r2SCAN+rVV10 predicts that the reaction [C4H10N]H* + HfCp(NMe2)3 → [C4H10N]Hf(C5H5)(NMe2)2* + HNMe2 (HfCp(NMe2)3 = (cyclopentadienyl)tris(dimethylamido)hafnium) at a full inhibitor layer of butylamine (bound by BuNH2 → C4H11N*; 1.7 per nm²), less one molecule per cell, on a-Si3N4 with an areal density of 4.3 per nm² for NH2 and 4.3 per nm² for NH (1.16 nm² supercell) (remark: one patch of a glass that a learned potential made; the slab has a lower form) has a transition-state H-N distance of the reacting pairs, shorter of the two of 1.29 Å, a longer reacting H–N bond distance at the saddle point of 1.33 Å, a transition-state Hf-N distance of the reacting pairs, shorter of the two of 2.21 Å and a longer reacting Hf–N bond distance at the saddle point of 3.74 Å.
B2GP-PLYP-D3(BJ)//ωB97X-D3(BJ) predicts that gaseous MoCl2(NCMe) (name: (acetonitrile)dichloromolybdenum) (remark: the singlet is spin-contaminated, so the true gap is probably about twice this) has an electronic energy difference (singlet minus triplet) of 0.30 eV.
rev-vdW-DF2//r2SCAN+rVV10 gives the reaction O-H* + HfCl4 → O-HfCl3* + HCl at a full inhibitor layer of butanethiol (bound by BuSH + OH* → C4H9S* + H2O; 5.7 per nm²), less one molecule per cell, on wurtzite CoO(0001) with 5.7 bridging OH per nm² (a model of cobalt's native oxide) (1.40 nm² cell) (remark: not checked against measurements; this method nearly closes the oxide's gap) a ΔE, separated reactants → separated products of 0.17 eV.
r2SCAN + Landauer transport predicts that the L12 Al3Sc(111) / about 10 Å of melt-quenched TiN / L12 Al3Sc(111) junction (mean of 3 small samples, listed from the bottom up, close-packed rows parallel, the two leads twinned) (remark: this method missed its lab check on sharp joins of pure metals; a learned potential made the glass; the film has reacted with the leads; it has moments that may be an artifact) has a resistance–area product (RA) of 5.43 fΩ m².
DFT (LDA) predicts that polar o-ZrO2 with 3.12% of the cations replaced by Mg and 1.56% of the O sites left vacant as compensation ((001) film, +1% epitaxial strain, one Zr31MgO63 SQS supercell) (remark: not checked against measurements) has a unit-cell dimension a of 5.255 Å, a b-axis lattice parameter of 5.064 Å and a cell parameter c of 5.008 Å.
B2GP-PLYP-D3(BJ)//ωB97X-D3(BJ) predicts that the gas-phase dissociative electron attachment e⁻ + ZrCl3(acac) → ZrCl3⁻ + acac (acac: acetylacetonato) (remark: not checked against measurements; a ground state's spin is unsure; spin-contaminated) has a minimum energy thermochemically required for the reaction at 0 K of 4.08 eV.
DFT-HSE06 gives polar o-HfO2 with 3.12% of the cations replaced by Ni and 1.56% of the O sites left vacant as compensation (unstressed, one Hf31NiO63 special quasi-random structure, single-domain, long axis labelled 1, positive 3 along the polarization relative to the fluorite parent phase) (remark: not checked against measurements) a stiffness matrix element C11 of 358 GPa, a stiffness matrix element C22 of 404 GPa, a stiffness matrix element C33 of 405 GPa, a stiffness matrix element C23 of 130 GPa, a stiffness matrix element C13 of 104 GPa and a stiffness matrix element C12 of 135 GPa.
DFT-r2SCAN gives an O atom (bonded to 3 Ga; 2.42 Å from the defect) at an O vacancy (charge +2; the missing O was bonded to 4 Ga; nearest metals Ga at 2.1 Å, Ga at 2.1 Å, Ga at 2.1 Å, Ga at 2.2 Å and Ga at 3.3 Å) in amorphous In-Ga-O with In:Ga = 1:2 (remark: such values missed their lab check; a learned potential made the glass) a ¹⁷O quadrupolar coupling constant C_Q of 6.58 MHz and an asymmetry parameter of the nuclear quadrupole interaction of 0.02.
PBE0-D3(BJ)//ωB97X-D3(BJ) gives the gas-phase reaction MoOF4 + Si(NH2)4 → MoO(NH2)F3 + SiF(NH2)3 (second reactant: a molecular model of an amino group; surface modeled: silicon nitride) (remark: not checked against measurements) a singlet TS enthalpy relative to isolated reactants (T = 298 K) of -5.2 kJ mol⁻¹.
DFT-HSE06 predicts that a C_B center in zinc-blende BN (q = 0, S = 1/2, approximately C_3v symmetry) (remark: this charge is never the stable one) has a total net spin on boron atoms of 0.18 electrons, a total net spin on carbon atoms of 0.55 electrons and a total net spin on nitrogen atoms of 0.27 electrons.
ωB97M-V//ωB97X-D3(BJ) predicts that the gas-phase dissociative electron attachment e⁻ + CH3CO → CH2=C=O⁻ + H (parent molecule: acetyl radical) (remark: not checked against measurements) has a minimum energy thermochemically required for the reaction at 0 K of 2.10 eV.
ωB97M-V//ωB97X-D3(BJ) predicts that the gas-phase dissociative electron attachment e⁻ + C2H5F → CH2F + CH3⁻ (parent molecule: fluoroethane) (remark: not checked against measurements) has a minimum energy thermochemically required for the reaction at 0 K of 3.89 eV.
harmonic transition-state theory on r2SCAN+rVV10//rev-vdW-DF2 predicts that the Langmuir–Hinshelwood step cyclo[C(CHCH3)CHCHCHCH](a) + O(a) → cyclo[C(CHCH2)CHCHCHCH](a) + OH(a) over Co(0001) (remark: the same calculation in rev-vdW-DF2 missed its lab check on barriers) has a log10 of the forward rate constant in s⁻¹ at 200 °C, per site at unit coverages of 7.8, a log10 of the forward rate constant in s⁻¹ at 300 °C, per site at unit coverages of 8.7, a log10 of the forward rate constant in s⁻¹ at 400 °C, per site at unit coverages of 9.3 and a log10 kb (s⁻¹ per site, unit coverages) at 300 °C of 6.1.
harmonic transition-state theory on RPBE//rev-vdW-DF2 predicts that the reaction Al(hfac)* → Al* + hfac* on Ir(111) (hfac: hexafluoroacetylacetonate) has a lg(k_fwd/s⁻¹) at 200 °C of -6.3, a lg(k_fwd/s⁻¹) at 300 °C of -3.0, a lg(k_fwd/s⁻¹) at 400 °C of -0.7 and a log10 kb (s⁻¹ per site, unit coverages) at 300 °C of 10.9.
RPBE + transition-state theory with a kT/h prefactor predicts that an O vacancy near the interface of SiO2 on Si0.75Ge0.25(001) at the in-plane lattice constant of Si (0.1 Å into the amorphous SiO2 from interface 1, total charge 0, reaction: Si-Si + H2O → Si-OH + H-Si) (remark: one path at one site in one model; not checked against measurements) has a log10 of the ZPE-corrected forward rate constant in s⁻¹ at 125 °C of -4.6, a log10 of the ZPE-corrected forward rate constant in s⁻¹ at 400 °C of 2.8, a log10 of the ZPE-corrected reverse rate constant in s⁻¹ at 125 °C of -16.7 and a log10 of the ZPE-corrected reverse rate constant in s⁻¹ at 400 °C of -4.3.
harmonic transition-state theory on rev-vdW-DF2 gives AlHBr2* dissociation to AlBr2* + H* on the Al3Sc(111) surface exposing both Al and Sc (remark: this method missed its lab check on barriers) a lg(k_fwd/s⁻¹) at 200 °C of 10.7, a lg(k_fwd/s⁻¹) at 300 °C of 11.0, a lg(k_fwd/s⁻¹) at 400 °C of 11.2, a log10 kb (s⁻¹ per site, unit coverages) at 300 °C of 9.1 and a log10 γ at 300 °C, γ = reaction probability per gas-surface collision of 0.0.
r2SCAN-D4/SMD//B3LYP-D4 with no outer waters and a literature proton hydration energy gives the aqueous equilibrium H2O2 ⇌ HO2⁻ + H⁺ (ligand, in any protonation state: peroxide) (remark: the same calculation in ωB97M-V/SMD missed its lab check; the method's mean absolute error on like measurements is 3.4 log units) an acid dissociation constant (pKa) at 25 °C of 18.8.
DFT-r2SCAN predicts that a Zn atom (bonded to 4 O at 1.91 to 2.16 Å) in amorphous In-Zn-O with In:Zn = 1:2 (quenched structure 1, no defects) (remark: such values missed their lab check; a learned potential made the glass) has a zinc-67 quadrupolar coupling C_Q of -17.1 MHz and an asymmetry parameter of the nuclear quadrupole interaction of 0.74.
PBEsol (partly with r2SCAN force constants) + T-matrix and Boltzmann transport predicts that Ir on C's site in 4H-SiC (P63mc) (4H polytype, quasi-cubic (k) C site, charge +1, no free-carrier scattering, 1e20 defects/cm³, 300 K, relaxation-time approximation) (remark: the same calculation in r2SCAN missed its lab check on dopants that give free carriers; the defect's scattering is probably a little low; from a small supercell, whose images affect the defect strongly) has a frequency up to which the spectral thermal conductivity integrates to 50% of κ_lat of 5.6 THz and a mean free path below which phonons carry 50% of the heat of 140 nm.
HSE06 on r2SCAN geometries gives an O atom (bonded to 1 In and 2 Ga; 3.44 Å from the defect) at interstitial H (charge +1; as a hydroxyl; nearest metals Ga at 2.5 Å, Zn at 2.7 Å, In at 2.8 Å, Ga at 3.4 Å and Ga at 3.4 Å) in amorphous In-Ga-Zn oxide (In:Ga:Zn = 1:3:2) (remark: such values missed their lab check; a learned potential made the glass) a ¹⁷O quadrupolar coupling constant C_Q of 2.83 MHz.
HSE06 on r2SCAN geometries gives a Zn atom (neighbours O at 1.92, 1.93 and 1.95 Å; nearest metal In at 2.92 Å; 2.06 Å from the defect) at an O vacancy (charge +1; the missing O was bonded to 1 In and 2 Zn; nearest metals In at 1.7 Å, Zn at 2.1 Å, Zn at 2.7 Å, In at 3.6 Å and In at 3.6 Å) in amorphous In-Zn-O with In:Zn = 5:1 (remark: not checked against measurements; a learned potential made the glass; the isotropic part lacks core polarization; this form is never the stable one in HSE06) a ⁶⁷Zn isotropic hyperfine parameter A_iso of 39.9 MHz, a ⁶⁷Zn hyperfine principal value (smallest in magnitude) of 31.5 MHz, a ⁶⁷Zn hyperfine tensor eigenvalue of second-largest magnitude of 34.7 MHz and a principal ⁶⁷Zn hyperfine coupling constant of largest magnitude of 53.3 MHz.
HSE06 ΔSCF on r2SCAN+rVV10 geometries gives an Al atom (in C2H6Al; bonded to 2 C, and to Cl of the surface) of reacted AlMe3 (split into C2H6AlCl (with Cl from the slab, with no bond to the surface) and CH3 (on Si)) on (111) face of silicon whose topmost atoms each carry a single chlorine atom (areal coverage of 0.87 per square nanometer) (remark: not checked against measurements; other products may be lower) an Al 2p3/2 CLS (ref. Al bonded to 3 C in TMAl gas) of -0.03 eV.
ωB97X-D3(BJ) predicts that the reactant complex of the gas-phase oxidative addition Ru(CO)3 + CH3OH → RuH(CH3O)(CO)3 (singlet) has an O-H bond length (bond that breaks during the reaction) of 0.96 Å, a MBO(O–H) for the bond broken during the reaction of 0.95, a Ru–O separation for the bond created by the reaction of 2.19 Å, a bond order (Mayer) of the Ru–O bond formed on going from reactants to products of 0.21, a Ru–H separation for the bond created by the reaction of 2.71 Å and a bond order (Mayer) of the Ru–H bond formed on going from reactants to products of 0.00.
ωB97X-D3(BJ) predicts that gaseous Rh(NMe2) (name: (dimethylamido)rhodium) has a zero-point vibrational energy of 2.203 eV.
ωB97M-V//ωB97X-D3(BJ) gives the SiCl2⁻ + SiH3⁺ ion-pair channel of gas-phase Si(SiH3)Cl2 under electron impact (remark: not checked against measurements) a minimum energy thermochemically required for the reaction at 0 K of 8.30 eV.
harmonic transition-state theory on RPBE//rev-vdW-DF2 gives CH2OH* dissociation to HCHO* + H* on the CoSi2(110) surface exposing both Co and Si a lg(k_fwd/s⁻¹) at 200 °C of 10.2, a lg(k_fwd/s⁻¹) at 300 °C of 10.7, a lg(k_fwd/s⁻¹) at 400 °C of 11.1 and a log10 kb (s⁻¹ per site, unit coverages) at 300 °C of 3.7.
DFT-HSE06 predicts that a V_Zn center in zincite (ZnO) (ground-state configuration in each charge state) (remark: not checked against measurements) has a (-1/-2) charge transition level above the VBM at -1.5% hydrostatic volume change of 1.126 eV, a (-1/-2) charge transition level above the VBM at +1.5% hydrostatic volume change of 1.150 eV, a (-1/-2) charge transition level above the VBM at -2% biaxial strain in the (001) plane of 1.149 eV, a (-1/-2) charge transition level above the VBM at +2% biaxial strain in the (001) plane of 1.133 eV, a CTL (-1/-2) from the valence band edge at -1% strain, [100] uniaxial loading, most favourable orientation of 1.124 eV and a CTL (-1/-2) from the valence band edge at +1% strain, [100] uniaxial loading, most favourable orientation of 1.123 eV.
rev-vdW-DF2 gives the band of the symmetric C-H stretch of CH2 bonded to C and N (2 modes per cell) at the reacting site after the step O-H* + Hf(NEtMe)4 → O-Hf(NEtMe)3* + HNEtMe on OH-terminated amorphous SiO2 (4.1 OH nm⁻²) (cell area 1.5 nm²) (remark: such values missed their lab check in r2SCAN+rVV10; one small patch, and a learned potential made the glass; the product may have lower forms) an intensity-weighted ⟨ν̃_harm⟩ of 2856 cm^-1.
r2SCAN + SOC predicts that Hf2Cd (I4/mmm) (r2SCAN structure) has a Sharvin conductance per unit area through the (001) plane of 0.340 ×10¹⁵ S/m², a Sharvin conductance per unit area through the (100) plane of 0.418 ×10¹⁵ S/m², a Sharvin conductance per unit area through the (110) plane of 0.468 ×10¹⁵ S/m², a Sharvin conductance per unit area through the (101) plane of 0.419 ×10¹⁵ S/m² and a Sharvin conductance per unit area through the (111) plane of 0.468 ×10¹⁵ S/m².
r2SCAN+rVV10 gives one triplet O2 molecule in Al2SiO5 glass (lowest-energy site in one cell, centered 2.53 Å from the nearest atom of the pristine glass, shortest O–O contact 2.70 Å) (remark: not checked against measurements; a learned potential made the glass; the search can miss sites where the gas takes an electron or reacts) a solution energy (relative to the free gas, negative if bound) of -0.11 eV and a ΔZPE of dissolution of 0.04 eV.
ωB97M-V/SMD//B3LYP-D4 predicts that Ge–H bond cleavage in the germanium cluster model GeH(GeH3)2-H by OH⁻ in aqueous solution (1 further explicit water, etchant at 1 mol/L, direct path with no adduct) (remark: this method missed its lab check; with so few waters the separated reactants lie too high, so the etchant seems too reactive) has a reactant complex (RC) electronic energy relative to infinitely separated reactants of -15.7 kJ mol⁻¹, an Eel(INT, bond broken, new group on the center) − Eel(separated reactants) of 51.7 kJ mol⁻¹, a relative electronic energy of TS2 (H transfer, separated reactants as zero) of 67.2 kJ mol⁻¹ and an electronic energy of the post-reaction complex with respect to the separated reactants of -1.0 kJ mol⁻¹.
optB88-vdW//r2SCAN+rVV10 gives the reaction Ru(PhEt)(Et-chd) → Ru(PhEt)* + Et-chd* (Ru(PhEt)(Et-chd) = (1-ethyl-1,4-cyclohexadiene)(ethylbenzene)ruthenium) at a full inhibitor layer of bis(dimethylamino)dimethylsilane (bound by SiMe2(NMe2)2 → SiC4H12N* + C2H6N*; 1.1 per nm²) on clean TiN(100) (1.78 nm² supercell) (remark: not checked against measurements; a spectator ligand has slipped on or left its metal; a structure isn't fully relaxed; from a constrained structure, not a true saddle) an energy of the transition state with respect to the separated reactants of 1.66 eV and a change in transition-state energy on inhibition, inhibited minus uninhibited, most favourable site on each surface of 1.68 eV.